First-principles data

| formula | symmetry | case | method | remark | maximum site-projected spin moment [μ_B] |
|---|---|---|---|---|---|
| potassium cobalt sulfide (K2CoS2) | Ibam, no. 72 | - | r2SCAN | not the ground state | 2.429 |
| Sr4FeSbO8 | Cmmm | - | r2SCAN | not the ground state | 4.032 |
| SiGe | R3 | neutral Ge vacancy (site 3 of 4), 48-atom cell | LDA | - | 0.000 |
| inverse spinel nickel gallate | Imma, no. 74 | - | r2SCAN | not the ground state | 1.668 |
| Ruddlesden-Popper Ba2ZrO4 | - | W_Zr defect, sublattice concentration 1/5 | r2SCAN | doubtful: differences from other cells or methods may come from unequal k-meshes, smearings or other settings | 0.925 |
| Cs2MoOCl5 | I4mm | (100) surface, 3.6 Å film | r2SCAN+D3(BJ) | - | 0.467 |
| wolframite-type iron(II) molybdate (110) | P2/c, no. 13 | 3.6 Å thick layer | r2SCAN | - | 3.668 |
| MnCo3 intermetallic | R-3m, no. 166 | (0001) face, 9.9 Å thick layer | HSE06 | doubtful: the result may owe much to the strain of another method's geometry | 3.866 |
| palladium tin selenide (PdSnSe3) | C2/m, no. 12 | V_Sn^{×} defect, 30-atom supercell | PBEsol | - | 0.000 |
| Hf2Co4Ga3 intermetallic | C2/m, no. 12 | (010) face, 6.4 Å thick layer | TASK | doubtful | 1.179 |
| cobaltkieserite (H2CoSO5) | - | - | vdW-DF-cx | - | 2.584 |
| K3MoO3F3 | R3, no. 146 | Cl_O defect, sublattice concentration 1/12 | r2SCAN | doubtful: two programs disagree under PBEsol | 0.503 |
| NiGeO3 | R-3, no. 148 | - | r2SCAN+rVV10 | - | 1.681 |
| Cu2ZnSnO4 | C2/m | neutral Sn vacancy, 32-atom cell | r2SCAN | - | 0.383 |
| manganese titanium selenide (Mn2TiSe4) | Cm, no. 8 | (010) face, 7.0 Å thick layer | HSE06 | - | 4.599 |
| phosphonium bromide | P4/nmm, no. 129 | H_i^{×} defect, 48-atom supercell | PBEsol0 | doubtful: differences from other cells or methods may come from unequal k-meshes, smearings or other settings | 0.564 |